Computed values

r2SCAN+rVV10 predicts that C2H4 adsorbed on hydroxylated bixbyite Y2O3(111) with 3.1 × 10¹⁴ bridging OH per cm² (molecular adsorption, coverage 0.52 nm⁻²) has a deformation energy of the surface of 0.03 eV, a deformation energy of the adsorbate of 0.00 eV, an interaction energy of the deformed adsorbate and surface of -0.52 eV, a nonlocal dispersion term of the adsorption energy of -0.20 eV, a zero-point energy change on adsorption of 0.03 eV and a highest harmonic wavenumber of the adsorbate of 3212 cm-1.
r2SCAN+rVV10 predicts that N-(trimethylsilyl)dimethylamine on clean Cu(110) (molecular adsorption, coverage 0.93 nm⁻²) has a deformation energy of the surface of 0.09 eV, a deformation energy of the adsorbate of 0.19 eV, an interaction energy of the deformed adsorbate and surface of -1.57 eV and a nonlocal dispersion term of the adsorption energy of -0.62 eV.
r2SCAN+rVV10 predicts that N2H4 adsorbed on hydroxylated bixbyite In2O3(111) with 3.4 × 10¹⁴ bridging OH per cm² (molecular adsorption, coverage 0.56 nm⁻²) has a deformation energy of the surface of 0.34 eV, a deformation energy of the adsorbate of 0.12 eV, an interaction energy of the deformed adsorbate and surface of -1.92 eV, a nonlocal dispersion term of the adsorption energy of -0.26 eV, a zero-point energy change on adsorption of 0.09 eV and a highest harmonic wavenumber of the adsorbate of 3528 cm-1.
r2SCAN+rVV10 gives WF6 on the AlN(0001) surface with three F atoms per four top-layer Al (molecular adsorption, coverage 1.00 nm⁻²) (remark: the slab has an unscreened polarization field; a bond of the surface opens) a deformation energy of the surface of 1.28 eV, a deformation energy of the adsorbate of 2.56 eV, an interaction energy of the deformed adsorbate and surface of -6.16 eV and a nonlocal dispersion term of the adsorption energy of -0.37 eV.
r2SCAN+rVV10 predicts that InMe3 adsorbed on bare TiC(100) (coverage 0.82 per nm², intact) (remark: at best metastable, as a reacted form is lower in r2SCAN+rVV10) has a deformation energy of the surface of 0.08 eV, a deformation energy of the adsorbate of 0.42 eV, an interaction energy of the deformed adsorbate and surface of -1.96 eV and a nonlocal dispersion term of the adsorption energy of -0.52 eV.
r2SCAN+rVV10 gives La(iPrCp)3 adsorbed on α-cristobalite SiO2(101) with 4.9 single silanols per nm² (coverage 0.61 per nm², intact) a deformation energy of the surface of 0.32 eV.
r2SCAN+rVV10 predicts that Hf(NMe2)4 adsorbed on graphite(0001) (coverage 0.77 per nm², intact) has a deformation energy of the surface of 0.00 eV, a deformation energy of the adsorbate of 0.09 eV, an interaction energy of the deformed adsorbate and surface of -0.86 eV and a nonlocal dispersion term of the adsorption energy of -0.65 eV.
r2SCAN+rVV10 predicts that CoCp2 adsorbed on a free monolayer of WS2 (molecular adsorption, coverage 0.72 nm⁻²) (remark: the gap nearly closes, so it's sensitive to the cell and method) has a deformation energy of the surface of 0.00 eV, a deformation energy of the adsorbate of 0.01 eV, an interaction energy of the deformed adsorbate and surface of -0.58 eV and a nonlocal dispersion term of the adsorption energy of -0.37 eV.
r2SCAN+rVV10 predicts that adsorbed O3 on an unsupported MoSe2 monolayer (molecular adsorption, coverage 0.66 nm⁻²) (remark: the gap nearly closes, so it's sensitive to the cell and method) has a deformation energy of the surface of 0.00 eV, a deformation energy of the adsorbate of 0.02 eV, an interaction energy of the deformed adsorbate and surface of -0.35 eV, a nonlocal dispersion term of the adsorption energy of -0.14 eV, a zero-point energy change on adsorption of 0.02 eV and a highest harmonic wavenumber of the adsorbate of 1142 cm-1.
r2SCAN+rVV10 gives Ta(NtBu)(NEt2)3 adsorbed on Si0.5Ge0.5(100)-(2×1), with one Cl on each dimer atom (coverage 0.41 per nm², intact) (remark: the gap nearly closes, so it's sensitive to the cell and method; one random arrangement of the alloy) a deformation energy of the surface of 0.01 eV, a deformation energy of the adsorbate of 0.07 eV, an interaction energy of the deformed adsorbate and surface of -0.80 eV and a nonlocal dispersion term of the adsorption energy of -0.63 eV.
r2SCAN+rVV10 predicts that MoO2Cl2 on clean GaSb(110) (molecular adsorption, coverage 0.63 nm⁻²) has a deformation energy of the surface of 0.48 eV, a deformation energy of the adsorbate of 1.34 eV, an interaction energy of the deformed adsorbate and surface of -3.12 eV, a nonlocal dispersion term of the adsorption energy of -0.41 eV, a zero-point energy change on adsorption of 0.01 eV and a highest harmonic wavenumber of the adsorbate of 1008 cm-1.
r2SCAN+rVV10 gives CO adsorbed on hydroxylated m-ZrO2(001), 7.5 bridging OH nm⁻² (molecular adsorption, coverage 0.93 nm⁻²) a deformation energy of the surface of 0.14 eV, a deformation energy of the adsorbate of 0.00 eV, an interaction energy of the deformed adsorbate and surface of -0.55 eV, a nonlocal dispersion term of the adsorption energy of -0.15 eV, a zero-point energy change on adsorption of 0.05 eV and a highest harmonic wavenumber of the adsorbate of 2206 cm-1.
r2SCAN+rVV10 predicts that GeH4 on fluorinated anatase-phase TiO2(101) with terminal and bridging F densities of 5.2 and 5.2 nm⁻² (molecular adsorption, coverage 0.86 nm⁻²) has a deformation energy of the surface of 0.00 eV, a deformation energy of the adsorbate of 0.00 eV, an interaction energy of the deformed adsorbate and surface of -0.19 eV, a nonlocal dispersion term of the adsorption energy of -0.14 eV, a zero-point energy change on adsorption of 0.03 eV and a highest harmonic wavenumber of the adsorbate of 2177 cm-1.
r2SCAN+rVV10 predicts that SiH2I2 adsorbate on the clean (111) surface of aluminum (molecular adsorption, coverage 0.91 nm⁻²) has a deformation energy of the surface of 0.14 eV, a deformation energy of the adsorbate of 2.93 eV, an interaction energy of the deformed adsorbate and surface of -4.45 eV, a nonlocal dispersion term of the adsorption energy of -0.40 eV, a zero-point energy change on adsorption of -0.02 eV and a highest harmonic wavenumber of the adsorbate of 2210 cm-1.
r2SCAN+rVV10 predicts that PH3 on hexagonal La2O3(0001) after fluorination, bearing 15.0 F per square nanometre (molecular adsorption, coverage 0.83 nm⁻²) (remark: one of several forms of this termination; the surface is metastable, as it has a lower form) has a deformation energy of the surface of 0.03 eV, a deformation energy of the adsorbate of 0.02 eV, an interaction energy of the deformed adsorbate and surface of -0.51 eV, a nonlocal dispersion term of the adsorption energy of -0.12 eV, a zero-point energy change on adsorption of 0.05 eV and a highest harmonic wavenumber of the adsorbate of 2448 cm-1.
r2SCAN+rVV10 predicts that MoCl5 adsorbed on bare rutile SnO2(110) (coverage 0.78 per nm², intact) (remark: the gap nearly closes, so it's sensitive to the cell and method; at best metastable, as a reacted form is lower in r2SCAN+rVV10) has a deformation energy of the surface of 0.76 eV, a deformation energy of the adsorbate of 1.47 eV, an interaction energy of the deformed adsorbate and surface of -4.43 eV, a nonlocal dispersion term of the adsorption energy of -0.60 eV, a zero-point energy change on adsorption of 0.03 eV and a highest harmonic wavenumber of the adsorbate of 415 cm-1.